Simulation summary

At the DFT-LDA level, GaBAl2As2Sb2 in Cm, No. 8 shows an energy of mixing ΔE_mix (reference states: GaAlAsSb and BAlAsSb, both in space group Cm) of -27.98 meV/atom.